Na2S2O7 (C2) was studied in PBEsol, where its formation energy per atom equals -1.7 eV atom⁻¹. In the lab, Na2S2O7 (P-1) shows a formation enthalpy of -1925.1 kJ/mol, or -1.8138 eV/atom (298 K).
the cesium copper chloride CsCuCl3 (R-3) was studied in r2SCAN+rVV10, where its calculated density equals 2.58 g/cm^3, its ΔE vs. competing phases equals 105 meV atom⁻¹ and its E_coh per atom equals 3.14 eV atom⁻¹.